compound	space group	functional	remark	E_form [eV atom⁻¹]	lab value
BaAuO2	C2/m	LDA	doubtful: it includes the strain energy of another functional's geometry	-1.81	-
InSeS	#14	LDA	-	-0.44	-
CaGaAlSe2S2	P21	r²SCAN+rVV10	-	-1.35	-
Cd3S2Se	Cmc21	PET-OMat-S+D3(BJ) (machine-learned potential)	-	-0.64	-
Pd3Cu	Pmmm	PET-OMAD-S (machine-learned potential)	-	-0.04	-
Cu3PTe4	#215	PET-MAD-S 1.6 (machine-learned potential)	-	-0.03	-
InTi2ScC	#123	r2SCAN	-	-0.70	-
VLiRbKTe4	#82	PBEsol	-	-0.60	-
HgCd2Se3	#9	rVV10	doubtful: it includes the strain energy of another functional's geometry	-0.40	-
Sc4HgAs4Se	#160	PET-OMAD-S+D3(BJ) (machine-learned potential)	-	-0.65	-
Cu6ZnMg2Ba3	#12	PBEsol	-	-0.05	-
Ba2CoI6	#12	r2SCAN	doubtful: it includes the strain energy of another functional's geometry	-1.57	-
Pd2CuAl3	P-3m1	r2SCAN	-	-0.69	-
InBa2Si3	#8	PBEsol	-	-0.36	-
In3GaAs3Sb	Pmm2	LDA	-	-0.18	-
SrGeBr6	#225	PBEsol	-	-1.04	-
NbTe	#187	OFR2	-	-0.21	-
Y2CuS3	#164	PBEsol	-	-1.56	-
LiCa2SrBa	#123	PBEsol+D3(BJ)	-	0.16	-
HgZn3Sr4As4	#1	r2SCAN	-	-0.90	-
ordered InP0.2As0.8	#44	r2SCAN	-	-0.39	-
NaK3Cs2H4Br2	#38	PET-MAD-S 1.6+D3(BJ) (machine-learned potential)	-	-0.88	-
In2Al2As3Sb	Amm2	r2SCAN	-	-0.41	-
Zn3Cu2PtZr3	#189	HSE06	doubtful: it includes the strain energy of another functional's geometry	-0.41	-
Ga3AlAsBi3	#25	PET-OMat-S (machine-learned potential)	-	-0.03	-
GaBiO3	#161	LAK	doubtful: it includes the strain energy of another functional's geometry	-1.72	-
Lu2Sc3AgSe8	R3m	PBEsol	-	-1.51	-
RaLi2GeSe4	#121	PET-MAD-S 1.6 (machine-learned potential)	-	-1.27	-
CuAu2Pd5	#139	SevenNet-0 (machine-learned potential)	-	-0.08	-
ScAu5	F-43m	r2SCAN	-	-0.30	-
Mo2P3	#187	LAK	-	-0.53	-
ilmenite-type TiZnO3	-	r2SCAN	-	-2.66	formation enthalpy = -309.1 kcal/mol, or -2.681 eV/atom (298 K)